[HSE06] Zn4P2SbAs5 in Cm (remark: doubtful: it includes the strain energy of another functional's geometry): ΔE_mix vs. Cmc21 Zn2PSb3 and Cmc21 Zn2PAs3 = -3.382 meV per atom